When butanethiol adsorbed on (101) surface of α-cristobalite SiO2 with 4.9 Si–H bonds per nm² (1.63 nm² of surface per supercell) is calculated with r²SCAN+rVV10, the supercell dipole moment change due to adsorption, positive when the positive end points to the vacuum is 0.02 e Å, the vibrational zero-point term in the adsorption energy is 0.02 eV and the harmonic entropy change of adsorption, ΔS_ads(250 °C, 1 bar) is -162 J/(mol K).